Calculated properties

With WC, we obtain for Al$_{4}$YMg (space group #71) a theoretical band gap of 0.0 eV.
Calculations on Cu$_{2}$Pt (space group #189) with hybrid DFT (HSE06) yield a theoretical band gap of 0.0 eV.
With HISS, we obtain for Pb2CdSeS2 (space group C2/c) a theoretical band gap of 1.3 eV.
Calculations on ZnFeP2O7 (space group P1) with DFT (r2SCAN) yield a theoretical band gap of 1.3 eV.
With HISS, we obtain for Mn$_{4}$Fe (space group #87) (under 4 GPa) (remark: doubtful: the run may have ended in a false, metastable or unconverged electronic or spin state) a theoretical band gap of 0.0 eV.
Calculations on PdBaGe$_{2}$ (space group #166) with hybrid DFT (HSE06) yield a theoretical band gap of 0.0 eV.
With AM05, we obtain for HfZrGe2Sb2 (space group Imma) a theoretical band gap of 0.0 eV.
With hybrid DFT (HSE06), we obtain for Ni$_{2}$Sr$_{4}$Ba$_{2}$SO$_{7}$ (space group #2) a theoretical band gap of 3.3 eV.
Calculations on BaRh2GeAs (space group Fmm2) with hybrid DFT (HSE06) yield a theoretical band gap of 0.0 eV.
Calculations on GaRu$_{2}$Cr (space group #225) with hybrid DFT (HSE06) (remark: doubtful) yield a theoretical band gap of 0.0 eV.
Calculations on CuMoNbTi (space group #216) ((001) in-plane biaxial strain of -0.5%) with DFT-PBEsol yield a theoretical band gap of 0.0 eV.
Calculations on TiLuGe$_{4}$ (space group #38) with DFT (r2SCAN) yield a theoretical band gap of 0.0 eV.